Simulation summary

inward migration of O at the Ni-terminated (100) surface of δ-Ni2Si, b < a < c, 1.9×10¹⁴ O atoms/cm², inward from the best on-surface site to the best site in the top 2.15 Å | rev-vdW-DF2 + harmonic transition-state theory (remark: not checked against measurements) | log₁₀ rate constant (s⁻¹) at 200 °C: -13.2 | log₁₀ rate constant (s⁻¹) at 300 °C: -8.6 | log₁₀ rate constant (s⁻¹) at 400 °C: -5.4
non-crystalline ZrO2, reaction Zr-O + CH3OH → Zr-OCH3 + H-O of one molecule with one Zr-O bond, a 2.18-Å bond chosen so that the product is low in energy, with 6 O on the attacked Zr and 4 Zr on the leaving O at 100°, 103° and 106° to the bond | transition-state theory on r2SCAN+rVV10 (remark: not checked against measurements; a learned potential made the glass; other bonds change too; the search is unsure in glasses with a metal; the attacked bond doesn't fully break; no tunnelling or back reaction) | common logarithm of the rate constant in s⁻¹ at T = 400 °C, given a molecule neighboring the bond: 3.2 | reaction rate per bond at 400 °C in equilibrium with a gas reservoir at 1 bar (log10 of the value in s⁻¹): -9.7 | common logarithm of the rate constant in s⁻¹ at T = 900 °C, given a molecule neighboring the bond: 7.5 | reaction rate per bond at 900 °C in equilibrium with a gas reservoir at 1 bar (log10 of the value in s⁻¹): -4.1
outward hopping of H at the Si termination of ZrSi2(021), axes c < a < b, 1.6 H atoms/nm², from its most stable site 2.58 to 5.16 Å deep to that up to 2.58 Å deep, no tunneling | rev-vdW-DF2 + harmonic transition-state theory (remark: not checked against measurements) | log₁₀ rate constant (s⁻¹) at 200 °C: 10.9 | log₁₀ rate constant (s⁻¹) at 300 °C: 11.3 | log₁₀ rate constant (s⁻¹) at 400 °C: 11.6
amorphous WO3, reaction W-O + HCl → W-Cl + H-O of one molecule with one W-O bond, at one 1.81 Å bond picked as typical, with the attacked W bonded to 4 O, and the leaving O to 2 W at an angle of 124° to the bond | transition-state theory on r2SCAN+rVV10 (remark: not checked against measurements; a learned potential made the glass; its cells are open ones, with large voids; may be several orders of magnitude too high; the search is unsure in glasses with a metal; the attacked bond doesn't fully break; no tunnelling or back reaction) | common logarithm of the rate constant in s⁻¹ at T = 25 °C, given a molecule neighboring the bond: -4.7 | reaction rate per bond at 25 °C in equilibrium with a gas reservoir at 1 bar (log10 of the value in s⁻¹): -4.7